Compound & Case & Method & Remark & Quadrupole coupling C_Q of ⁶⁷Zn [MHz] \\
\hline
a-InGaZnO4 & Zn atom (bonded to 4 O; 2.80 Å from the defect) at an O vacancy holding one H (charge +1; as H on metal; the missing O was bonded to 1 In and 3 Zn; nearest metals Zn at 1.9 Å, Zn at 2.0 Å, In at 2.0 Å, Zn at 2.8 Å and Zn at 3.3 Å) & HSE06 on r2SCAN geometries & such values missed their lab check; a learned potential made the glass; includes a lasting rearrangement of the glass & -17.2 \\
amorphous In-Zn oxide (In:Zn = 1:3) & Zn atom (bonded to 4 O; 2.65 Å from the defect) at interstitial H (charge -1; as H on metal; nearest metals Zn at 1.7 Å, Zn at 1.7 Å, Zn at 2.6 Å, Zn at 2.6 Å and Zn at 2.7 Å) & LAK on r2SCAN geometries & such values missed their lab check; a learned potential made the glass; usually not the lowest form at this charge & 28.2 \\